First-principles data

| crystal | symmetry | case | method | remark | mean electron mass [m_e] |
|---|---|---|---|---|---|
| Ag$_{3}$InP$_{2}$O$_{8}$ | C2/m | (001) plane strained biaxially by +1.5% | r²SCAN | - | 0.43 |
| C6H4BCl3N2S | C2/m | - | rVV10 | doubtful | 4.25 |